First-principles data

1. alpha-quartz silica(0001), 7.3 Å slab: r²SCAN electron affinity 4.62 eV; vs expt.: SiO2 (amorphous): electron affinity 0.9 eV (298 K)
2. GeSiO₄ (space group C2, no. 5): RPBE (remark: doubtful: it includes the strain energy of another functional's geometry) formation energy per atom -2.09 eV per atom